First-principles data

the reaction HCOOH* → HCO* + OH* on Rh(111) precovered with 9.9 F per nm², 1.01 nm² cell by RPBE//rev-vdW-DF2 (remark: not checked against measurements) -> reaction energy at infinite separation of the adsorbed species 1.60 eV
Hf(NH₃)I₂(ads) → HfI₂(ads) + NH₃(ads) on mixed-terminated (Hf/N) HfN(100) by r²SCAN+rVV10//rev-vdW-DF2 (remark: this method puts whole depositions too far uphill) -> reaction energy at infinite separation of the adsorbed species -0.13 eV
surface reaction cyclo[CH(O)CHCHCHCHCH](ads) → C₆H₆(ads) + O(ads) on Ir(100) by optB88-vdW//rev-vdW-DF2 (remark: not checked against measurements) -> reaction energy at infinite separation of the adsorbed species -1.18 eV
F-terminated Ge(100)-(2×1), one F per dimer atom, etch step (*Ge)2GeF2 + Br(g) → (*Ge)GeBrF2 + *Ge• (Br• breaking the Ge-Ge back bond; once the site has reacted with 1 F2), periodic surface cell, 1.28 nm² in area by rev-vdW-DF2//r²SCAN+rVV10 (remark: not checked against measurements; a structure isn't fully relaxed; its electronic state is in doubt; without the halogen atom's spin-orbit coupling) -> reaction energy from the separated reactants to the product -1.49 eV
elementary step Cu(C₂H₅)* → Cu(C₂H₄)* + H* on the Al/Cu-terminated η2-CuAl(001) surface, with cell axes ordered b < c < a by RPBE//rev-vdW-DF2 (remark: this method puts whole depositions too far uphill) -> reaction energy at infinite separation of the adsorbed species 0.48 eV
5-coordinate surface site on α-AlF₃(011̄2), ligand transfer F* + AlCl(CH3)2 → Cl* + AlF(CH3)2, which hands Cl to a top Al atom (originally bonded to 5 F; already with 2 Cl in place of as many F), periodic surface cell, 1.92 nm² in area by r²SCAN+rVV10 (remark: not checked against measurements; other bonds change too; the ligand ends on another atom) -> energy change of reaction, separated reactants to products after desorption 0.58 eV, energy change on desorption of the gaseous product 1.63 eV
N(CH₃)₂* + SiBr* formation from SiBrN(CH₃)₂* on the (210) plane of HfSi with a terminating Si layer (unit cell edges b < c < a) by optB88-vdW//rev-vdW-DF2 (remark: not checked against measurements) -> reaction energy at infinite separation of the adsorbed species 0.41 eV
surface reaction NH₃_ads → NH₂_ads + H_ads on Ru(0001) with 2.9 × 10¹⁴ cm⁻² of preadsorbed CH₂CHCH₂, slab area 1.02 × 10⁻¹⁴ cm² per cell by rev-vdW-DF2 (remark: not checked against measurements) -> reaction energy at infinite separation of the adsorbed species -0.52 eV
Cl transfer from adsorbed CpZrCl3 to adsorbed AlH₂, giving CpZrCl2* + AlH₂Cl*, on Al-terminated D0₂₃ ZrAl₃(110) by r²SCAN+rVV10//rev-vdW-DF2 (remark: this method puts whole depositions too far uphill) -> reaction energy at infinite separation of the adsorbed species -0.73 eV
otherwise clean InN(101̄0) surface, reaction NH2* + H* → NH* + H2(g) (elimination from an adsorbed fragment; the group's H leaves with the other site's H, and its N atom bonds to that site) at two bonded surface atoms (In-NH2 and N-H), slab model with a 1.61 nm² lateral cell by RPBE//r²SCAN+rVV10 (remark: not checked against measurements; the surface rearranged as it relaxed) -> overall reaction energy, products separated 3.25 eV, E_rxn, adsorbed final state, no desorption 3.30 eV, ΔE_des of the gaseous product -0.05 eV
*C₂H₅ → *CH₃ + *CH₂ on the Al-terminated (100) facet of NiAl by rev-vdW-DF2 (remark: not checked against measurements) -> reaction energy at infinite separation of the adsorbed species -0.59 eV
amorphous Si-O-C network in which 9% of the atoms are C and none are H (model stoichiometry Si₄₂C₁₀O₆₄), reaction Si-C + HBr → Si-Br + H-C of one molecule with one Si-C bond, at a representative 1.85 Å Si–C bond, with the attacked Si coordinated by 3 O and 1 C, and the leaving C by 4 Si at 106°, 114° and 122° to that bond by r²SCAN+rVV10 (remark: this method missed its lab check on reaction energies; the glass is a bond-switching model) -> energy change on reaction, starting from the free gas and the gas-free glass (negative when favoured) -0.13 eV
reaction Al(dmap)I* → Al(dmap)* + I* on Al/Cu-terminated θ-CuAl2(101), dmap: 1-dimethylamino-2-propoxide by r²SCAN+rVV10//rev-vdW-DF2 (remark: this method puts whole depositions too far uphill) -> reaction energy at infinite separation of the adsorbed species -0.09 eV
4H-SiC(0001) surface with each topmost Si atom terminated by one H atom, etch step (*C)3Si• + CF3I(g) → (*C)3SiI + CF3(g) (the dangling bond taking I from CF3I), simulation box with 0.98 nm² in-plane area by r²SCAN+rVV10 (remark: not checked against measurements; on the hexagonally stacked one of this polytype's two terraces) -> ΣE(isolated products) − ΣE(isolated reactants) -1.01 eV, adsorbed product complex energy with respect to the isolated reactants -1.10 eV, E_des of the gaseous product 0.09 eV
H atom transfer from adsorbed CH₂CHC to the Si-terminated Mo₅Si₃(110) surface, leaving CHCHC* by rev-vdW-DF2 (remark: not checked against measurements) -> reaction energy at infinite separation of the adsorbed species 0.21 eV
otherwise clean GaAs(111)A (2×2), reaction Cl* + H* → HCl(g) (recombinative desorption) at two bonded surface atoms (Ga-Cl and As-H), slab model with a 1.66 nm² lateral cell by ωB97M-V//r²SCAN+rVV10 (remark: not checked against measurements) -> overall reaction energy, products separated 1.09 eV, E_rxn, adsorbed final state, no desorption 0.83 eV, ΔE_des of the gaseous product 0.26 eV
Si(100)-(2×1):I with one I per dimer atom, etch step (*Si)2(*SiI)SiI + F2(g) → (*Si)2SiIF + *SiIF (F2 breaking the Si-Si dimer bond), simulation box with 1.18 nm² in-plane area by RPBE//r²SCAN+rVV10 (remark: not checked against measurements; a ligand bridges two atoms, which the equation doesn't show; includes the strain of a crowded layer) -> reaction energy from separated reactants to product -4.75 eV
hydrogenated amorphous silicon carbonitride (a-SiCN:H, 21 at.% H, Si₄₆N₃₂C₂₆H₂₈ cell), reaction Si-N + HCl → Si-Cl + H-N of one molecule with one Si-N bond, attack at Si bearing 2 N and 2 C, one 1.73 Å bond chosen as representative, leaving N attached to 3 Si with its other bonds 121° and 122° from it by r²SCAN on r²SCAN+rVV10 geometries (remark: the same calculation in r2SCAN+rVV10 missed its lab check on reaction energies; the glass is a bond-switching model; this glass's gap and easiest reactions may be those of defects; the attacked bond doesn't fully break) -> energy change on reaction, starting from the free gas and the gas-free glass (negative when favoured) 1.85 eV
hydroxylated monoclinic HfO₂ (001) with a bridging OH density of 7.6 nm⁻², reaction O-H* + (O)2Zr(NMe2)2* → (O)3Zr(NMe2)* + HNMe2 (later ligand exchange; following O-H* + Zr(NMe2)4 → O-Zr(NMe2)3* + HNMe2 and then O-H* + O-Zr(NMe2)3* → (O)2Zr(NMe2)2* + HNMe2; the grafted Zr is bonded to three O of the surface), simulation box cross-sectional area: 1.06 nm2 by RPBE//r²SCAN+rVV10 (remark: not checked against measurements; may be largely strain) -> energy of reaction including desorption of the gaseous product -0.92 eV, reaction energy to the bound products, pre-desorption -1.13 eV, energy required to desorb the gaseous product 0.22 eV
the reaction SiHCl3* → SiHCl2* + Cl* on Si-terminated tetragonal WSi2(112) precovered with 14.5 Si per nm², 1.24 nm² cell by RPBE//rev-vdW-DF2 (remark: not checked against measurements; an adsorbed state may be short-lived; the surface itself rearranges; the search may have missed a lower arrangement of the layer) -> reaction energy at infinite separation of the adsorbed species -1.21 eV
the reaction cyclo[CH2CH2CH2CHCH]* → cyclo[CH2CH2CHCHCH]* + H* on Al/Ru-terminated RuAl(110) by rev-vdW-DF2 (remark: not checked against measurements) -> reaction energy at infinite separation of the adsorbed species -0.29 eV
MoCl* dissociation to Mo* + Cl* on Si-terminated Mo₃Si(110) at a preadsorbed O density of 5.9 nm⁻², slab area 1.35 × 10⁻¹⁴ cm² per cell by optB88-vdW//rev-vdW-DF2 (remark: this method puts whole depositions too far uphill; the layer rearranges into a higher form than its reference, and a lower one may exist) -> reaction energy at infinite separation of the adsorbed species 0.66 eV
otherwise clean GaP(110), reaction AsH2* → AsH* + H* (decomposition of an adsorbed fragment; the group's H moves to a surface P atom that is three or more bonds from its site, and its As atom bonds to a surface P atom that is three or more bonds from its site) at two bonded surface atoms (Ga-AsH2 and P-H), 1.25 nm² cell by rev-vdW-DF2//r²SCAN+rVV10 (remark: not checked against measurements) -> reaction energy ΔE 1.25 eV
glassy GeSe, reaction Ge-Ge + H2S → Ge-SH + H-Ge of one molecule with one Ge-Ge bond, typical homopolar bond of 2.6 Å, target Ge with 3 Se and 1 Ge neighbours, departing Ge with 2 Se and 1 Ge making 94° and 103° with the bond by r²SCAN on r²SCAN+rVV10 geometries (remark: the same calculation in r2SCAN+rVV10 missed its lab check on reaction energies; a learned potential made the glass; the attacked bond doesn't fully break) -> energy change on reaction, starting from the free gas and the gas-free glass (negative when favoured) 1.76 eV
surface reaction CH₃N(CH₃)CHCH_ads → CH₃N(CH₂)CHCH_ads + H_ads on CoSi₂(110), Co/Si termination by optB88-vdW//rev-vdW-DF2 (remark: not checked against measurements) -> reaction energy at infinite separation of the adsorbed species 0.23 eV
the reaction Ni(tmeda)Cl* + AlH3Cl* → NiH(tmeda)Cl* + AlH2Cl* on Al-terminated Ni2Al3(10-11), tmeda: tetramethylethylenediamine by rev-vdW-DF2 (remark: this method puts whole depositions too far uphill) -> reaction energy at infinite separation of the adsorbed species -0.06 eV
reaction Si(CH3)(N(CH3)2)* → SiN(CH3)2* + CH3* on W(110) by rev-vdW-DF2 (remark: not checked against measurements) -> reaction energy at infinite separation of the adsorbed species -0.18 eV
a-SiC:H with 42 at.% H (modeled as Si₄₀C₄₄H₆₀), reaction Si-CH3 + H2S → Si-SH + CH4 of one molecule with one Si-CH3 bond, for cleavage of one typical Si–C bond of length 1.88 Å, Si center bound to 4 C, departing C bound to 3 H and 1 Si, angles at C of 106°, 108° and 120° to the bond by r²SCAN+rVV10 (remark: this method missed its lab check on reaction energies; the glass is a bond-switching model) -> ΔE_rxn (vs. free molecule + empty glass, by-product removed to the gas phase, negative = favourable) -0.86 eV
surface reaction SiH₃Cl* → SiH₃* + Cl* over Si-terminated NiSi₂(111) with a preadsorbed Cl density of 9.5 per nm², slab area 1.15 × 10⁻¹⁴ cm² per cell by r²SCAN+rVV10//rev-vdW-DF2 (remark: not checked against measurements; the surface itself rearranges; the layer rearranges into a higher form than its reference, and a lower one may exist) -> reaction energy at infinite separation of the adsorbed species 1.32 eV
glassy La₂O₃, reaction La-O + NH3 → La-NH2 + H-O of one molecule with one La-O bond, min. found across such bonds by r²SCAN+rVV10 (remark: this method missed its lab check on reaction energies; a learned potential made the glass; the search is unsure in glasses with a metal; the attacked bond doesn't fully break) -> energy change on reaction, starting from the free gas and the gas-free glass (negative when favoured) -0.95 eV
amorphous SiO₂ with a surface OH concentration of 4.1 × 10¹⁴ cm⁻², etch step (*O)2SiF(OH) + HF(g) + NH3(g) → (*O)2SiF2 + H2O(g) + NH3(g) (HF replacing OH, with NH3 as the proton's relay), Si site, starting bonds (Å): F 1.59, O 1.59, O 1.61, O 1.63, cell 1.45 nm² by HSE06-D3(BJ)//r²SCAN+rVV10 (remark: not checked against measurements; one patch of a glass that a learned potential made; one site of one small amorphous model; the reference surface relaxed to a lower form; the surface is metastable, as it has a lower form) -> energy change of reaction, separated reactants to products after desorption -0.16 eV
Cl-terminated Si₀.₅Ge₀.₅(100)-(2×1) with one Cl per dimer atom, etch step (*Ge)GeCl3 + *Si-Cl → *Ge-*Si + GeCl4(g), where the two that stay were already bonded before the step (GeCl4 leaving, with a neighbour's Cl; once the site has reacted with 2 HCl), 1.22 nm² cell, at the germanium atom that initially has bonds of 2.15, 2.15 and 2.16 Å to chlorine and 2.49 Å to germanium and loses the 2.49 Å bond by rev-vdW-DF2//r²SCAN+rVV10 (remark: not checked against measurements; includes the strain of a crowded layer; one random arrangement of the alloy) -> reaction energy (to the separated products, at the best site found) 1.51 eV